Simulation summary

* rock-salt YSe (Fm-3m): hybrid DFT (HSE06) (remark: without LO-TO splitting) maximum zone-center phonon frequency (no LO-TO splitting) 211 cm⁻¹
* IrCoIn2 (P4/mmm): MACE-MPA-0 (machine-learned potential) Voigt–Reuss–Hill shear modulus 50.99 GPa, E_VRH 137.0 GPa, stiffness matrix element C11 172.3 GPa, stiffness matrix element C12 127.4 GPa, stiffness matrix element C13 131.1 GPa, stiffness matrix element C33 195.6 GPa
* Sc3Hf2N4 (R-3m), +1% uniaxial strain along [0001], other dimensions held: hybrid DFT (HSE06) electronic density of states near the Fermi level (within about 0.2 eV) 0.241 states/eV per atom, E(ε) − E(0) 1.247 meV/atom, uniaxial stress (tension positive) 3.090 GPa
* HfMnCoPt (Pmmm), +0.5% biaxial strain in the (001) plane: optB86b-vdW net magnetization 0.9 Bohr magnetons per atom
* ordered TaPtAl0.5In0.5 (P-4m2): DFT (r2SCAN) volume per atom 19 Å^3/atom
* ZrTeFI (R3m), on the lattice of ZrTeHI: rVV10 Voigt–Reuss–Hill shear modulus 21.38 GPa, E_VRH 57.48 GPa, stiffness matrix element C11 145.0 GPa, stiffness matrix element C12 82.60 GPa, stiffness matrix element C13 26.11 GPa
* Mg2WN3 (C2/c): hybrid DFT (HSE06) heat of formation -0.8 eV per atom
* SiGe4 (R-3m), at 4.5 GPa: DFT-PBEsol (remark: doubtful: the gap is so narrow that the bands may be inverted) directional harmonic mean hole mass ⟨1/m_h*⟩⁻¹ 0.086 mₑ
* hexagonal Mn3Ge (P63/mmc): MS-PBEl net magnetization 2.5 Bohr magnetons per atom [observed: Mn3Ge (D0_22, I4/mmm): saturation moment per atom 0.23 μB (298 K, composition Mn3.4Ge)]
* Li2HgSiS3Se (Cm): hybrid DFT (HSE06) (remark: doubtful: it includes the strain energy of another functional's geometry) heat of formation -0.9 eV per atom
* Zr2NbB4 (Immm): PET-MAD-S 1.6 (machine-learned potential) Voigt–Reuss–Hill shear modulus 157.4 GPa, E_VRH 366.8 GPa, Poisson's ratio (Hill) 0.165, longitudinal wave velocity of the polycrystalline aggregate 7.731 km s⁻¹, transverse wave speed c_T in a polycrystalline solid 4.896 km s⁻¹, Debye temperature from elastic wave velocities 710.1 K
* ordered Co3Si0.5Ge1.5 (Cm), -3.6% uniaxial strain along [001]: DFT-PBEsol theoretical E_g 0.0 eV